First-principles data

Ru2SrGeAs in No. 107, Fe replacing Ru, site fraction 1/10
functional: HISS
D(E) averaged from about 0.4 eV below to about 0.4 eV above E_F: 0.316 states/eV per atom

K5AuBi2 in R-3m, neutral K vacancy (next to 6 Bi and 8 K), 32-atom cell
functional: B1WC
remark: doubtful
calculated widest band gap in the vicinity of the Fermi level: 0.532 eV
total spin moment per cell: 1 μB

AgNCO in No. 160, neutral vacant N site, relative to the pure elements, supercell of 32 atoms
functional: SevenNet-0 (machine-learned potential)
remark: doubtful: the cell's symmetry or starting geometry may have kept it from a lower structure
formation energy: 1.2 eV

In3Hg2Li3Se8 in No. 81
functional: DFT (r2SCAN)
E_form: -0.8 eV atom⁻¹

Al3SbAs2 in No. 63
functional: OFR2
D(E) averaged from about 0.4 eV below to about 0.4 eV above E_F: 0.295 states/eV per atom
alloy formation enthalpy from the P63/mmc parent compounds AlAs and AlSb: 17.90 meV per atom

Ni4Pd4Rh in No. 139
functional: MACE-MPA-0 (machine-learned potential)
bulk elastic modulus: 183 GPa

Ni2AlSiGe2 in P1
functional: HSEsol+SOC
D(E) averaged from about 0.4 eV below to about 0.4 eV above E_F: 0.184 states/eV per atom

Mo2WNb(110) surface in No. 216, d_slab = 9.0 Å
functional: DFT (LDA)
remark: doubtful
D(E) averaged from about 0.2 eV below to about 0.2 eV above E_F: 0.747 states/eV per atom

PbPdYb(10-10) surface in No. 189, d_slab = 6.8 Å
functional: DFT (r2SCAN)
mean NN distance: 2.874 Å
film thickness t from the outermost nuclear positions: 5.186 Å
shortest interatomic distance d_min: 2.806 Å

V2NiCuO7 in No. 9
functional: HSEsol
magnetization M: 0.3 μ_B/atom

Mg2BN2Br(001) surface in No. 15, d_slab = 12.2 Å
functional: LAK
electron affinity (EA): 2.4 eV

NaLiO2 in P63/mmc, (11-20) surface, 6.6 Å film
functional: DFT (r2SCAN)
IP: 3.9 eV

AlIn4P3Sb2 in No. 119, Ti replacing In (next to 4 P), site fraction 1/12
functional: hybrid DFT (HSE06)
calculated widest band gap in the vicinity of the Fermi level: 1.141 eV
calculated E_gap (HOMO-LUMO): 1.141 eV
total spin moment per cell: 1 μB
maximum local spin moment: 0.859 μB

SnPtTe in No. 29, neutral Pt antisite on the Te site, cell size N_atoms = 24
functional: HSE12
D(E) averaged from about 0.4 eV below to about 0.4 eV above E_F: 0.067 states/eV per atom

Al3Cu2NiZr3(10-10) surface in No. 189, d_slab = 5.6 Å
functional: EAM (force field)
surface formation energy: 1.9 J m⁻²

Sc10SbAs7Se2 in No. 6
functional: HISS
volume: 21 Å^3/atom